{"formula": "vacant O site near the boundary between Al2O3 and In0.5Ga0.5As(110)", "case": "0.8 Å into the amorphous Al2O3 from interface 2, the lower (110) face of In0.5Ga0.5As against Al2O3, at a site bonded to 2 Al + 1 Ga", "xc": "DFT-HSE06", "remark": "one site in one model; one charge is only metastable; includes a wider rearrangement of the stack; this method missed its lab check", "ε(0/-1) − E_VBM, In0.5Ga0.5As [eV]": 0.67, "(0/-1) charge transition level below the CBM of In0.5Ga0.5As [eV]": -0.15, "defect level (0/-1) above E_V of a-Al2O3 [eV]": 3.98, "E_c − E(0/-1), amorphous Al2O3 [eV]": 1.46}